Calculated properties

When ZrSi2N4 in R-3m, rhombohedral is calculated with r2SCAN, the net moment is 0.00 μB per atom.
We ran r2SCAN on SrZnSn5 in Cc, monoclinic and found that its volume is 32.4 Å³ per atom.
When Cu4FeTiO6 in C2/m, monoclinic is calculated with r2SCAN+U, the bulk modulus is 118 GPa.
When TiTa3N6 in Cm, monoclinic is calculated with r2SCAN, the theoretical band gap is 0.00 eV.
We ran r2SCAN on Gd2MoO5 in I4/m and found that its energy of formation is -3.07 eV per atom.
When Ga6AlAs7 in I-4m2, tetragonal is calculated with HSE06, the theoretical band gap is 1.53 eV.
We ran r2SCAN on a (010) slab of TiO2 (titanium dioxide) in C2/c, monoclinic and found that its surface energy is 1.05 J/m². Experiment gives TiO2 (rutile, P42/mnm) a mean surface energy of 2.2 J/m² (surface enthalpy).
We ran r2SCAN on Hf2Co2Al in P4/mbm, tetragonal and found that its density is 10.44 g/cm³, its energy above competing phases is 112 meV/atom, its cohesive energy is 5.53 eV/atom and its states at Fermi level is 0.69 per eV per atom.